DFT results

RPBE predicts that the (121) facet of yttrium copper germanide Y₃Cu₄Ge₄ (Immm) (remark: on (121), C next to Ge, O to Y) has a RPBE activation energy for CO₂* dissociation of 1.10 eV, a dissociative adsorption barrier of gas-phase CO₂ (RPBE) of 0.206 eV, a RPBE energy of CO₂ fragments coadsorbed on neighboring sites of 0.17 eV and an ETS for CO₂ dissociation in RPBE of 0.21 eV.

RPBE gives the (112) facet of Ce-Zn-Al compound CeZn₂Al₂ (I4/mmm) (remark: on (112), C next to Al, O to Al and Ce) a RPBE activation energy for CO₂* dissociation of 0.28 eV.

RPBE predicts that the (130) surface of BaYCuS3 (Cmcm) (remark: on (130), C next to Cu, O to S and Y) has a RPBE activation energy for CO₂* dissociation of 2.84 eV, a dissociative adsorption barrier of gas-phase CO₂ (RPBE) of 2.67 eV and an ETS for CO₂ dissociation in RPBE of 2.67 eV.